Task: estimate the r²SCAN result for a Si vacancy near the interface of SiO2 on the polar faces of 4H-SiC (model 4) (3.8 Å into the 4H-SiC from interface 2, the C face, (000-1), of 4H-SiC against SiO2, at a site bonded to 4 C) (remark: one site in one model; shallow levels aren't counted; the defect moves or rebonds away from this site).
Answer: stable charge with the Fermi level at the VBM of 4H-SiC 2 e and stable charge with the Fermi level at the CBM of 4H-SiC -3 e